We ran PBE+D3(BJ) on ordered CsBaCl1.5I1.5 in Pmmm (same cell size and shape as Cs2Pb2Cl3I3) and found that its calculated bandgap is 3.74 eV. We ran GW (G₀W₀@PBE) on sodium oxide (NaO) in Immm (biaxially strained by -1.2% in the (010) plane) and found that its calculated bandgap is 5.03 eV. We ran DFT (PBE) on GeZrO4 in P21/c and found that its calculated bandgap is 2.39 eV. When HfSiO4 in Cmmm is calculated with hybrid DFT (HSE06), the calculated bandgap is 3.47 eV. In experiments on HfSiO4 (amorphous), the band gap is 6.0 eV. We ran DFT (PBEsol) on cubic perovskite PbTiO3 (Pmmm initial structure) and found that its calculated bandgap is 1.58 eV. We ran GW (G₀W₀@PBE) on BN in F-43m and found that its calculated bandgap is 6.05 eV. In experiments on it, the band gap is 6.4 eV (zincblende, 300 K, indirect). We ran PBE+SOC on Ni2In3 intermetallic in P-3m1 (under an applied pressure of 4 GPa) and found that its calculated bandgap is 0.00 eV. When LaAgLi intermetallic in P-6m2 is calculated with vdW-DF, the calculated bandgap is 0.00 eV. We ran DFT (PBEsol) on Co3Pt2Ni3 intermetallic in P-4m2 (biaxially strained by +1% in the (001) plane) and found that its calculated bandgap is 0.00 eV. We ran HSE06@PBE on beta-SbO2 in C2/c (-3% strain applied along the [100] axis) (remark: doubtful: the step to a band edge, which was taken from another method's bands, may not hold here) and found that its calculated bandgap is 3.43 eV. Experimentally, unstrained SbO2 (phase not stated) has an optical gap of 2.95 eV (UV spectroscopy). We ran HSE06@PBE on ordered In0.5Ga1.5O3 in Cm and found that its calculated bandgap is 3.21 eV. When In0.5Ga1.5O3 (alloy) is measured, the band gap is 4.55 eV (film). When SnCN2 in R-3m is calculated with GLLB-SC, the calculated bandgap is 1.41 eV. We ran hybrid DFT (HSE06) on aluminum antimonide (AlSb) in I-4m2 and found that its calculated bandgap is 0.00 eV. As measured, AlSb (zincblende, F-43m) has a band gap of 1.62 eV. We ran PBE0@PBE on lutetium tantalum oxide (LuTaO4) in Pmn2_1 and found that its calculated bandgap is 7.00 eV. We ran PBE+D3(BJ) on cubic SrF2 (biaxially strained by +1.5% in the (001) plane) and found that its calculated bandgap is 6.68 eV. When hafnium tin sulfide (HfSn3S8) in R-3m (-1.5% strain applied along the [1-100] axis) is calculated with HSE06@PBE, the calculated bandgap is 1.46 eV.